Simulation summary

crystal	space group	case	theory	surface energy [J/m2]
NaCl-type CsCl	-	(001) surface plane, 10.6 Å film	r2SCAN meta-GGA	0.11
TiRu2Al	P4/mmm	(110) surface, 6.4 Å film	r2SCAN meta-GGA	2.64
TiGeSi	C2/c	(001) surface plane, 8.7 Å film	r2SCAN meta-GGA	1.79
RuPdSi₄ (ruthenium palladium silicide)	R-3m	(11-20) surface plane, 6.1 Å film	PET-OMat-S (machine-learned potential)	1.14